Calculated properties

[r²SCAN] Sc4InC2S [P-6m2] (remark: metallic, and in good metals electrons carry most of the heat): electronic contribution to the thermal conductivity at 300 K (Wiedemann–Franz law) = 20 W m⁻¹ K⁻¹, Pugh's ratio B/G = 1.45, longitudinal acoustic velocity = 6.87 km s⁻¹, transverse wave speed cT = 4.12 km s⁻¹, average sound speed v_avg = 4.55 km s⁻¹, ΘD = 527 K, κL,min = 1.3 W m⁻¹ K⁻¹